Computed values

formula; system; theory; remark; core-level C 1s binding-energy shift (relative to C bonded to 3 H and Ga in gaseous GaMe3) [eV]; initial-state part of the C 1s shift (relative to C bonded to 3 H and Ga in gaseous GaMe3) [eV]; final-state (screening) part of the C 1s shift (relative to C bonded to 3 H and Ga in gaseous GaMe3) [eV]
dried non-crystalline SiO2 with strained, surface-exposed Si and free OH at an areal density of 1.4 nm⁻²; "C atom (in C2H6Ga; bonded to 3 H and Ga; one of 2 alike) of reacted GaMe3 (split into C2H6Ga (on O) and CH3 (on Si)), 0.69 nm⁻² coverage"; r²SCAN ΔSCF on r²SCAN+rVV10 geometries; "not checked against measurements; one small patch, and a learned potential made the glass; the surface is metastable, as it has a lower form; other products may be lower"; 0.17; 0.96; -0.79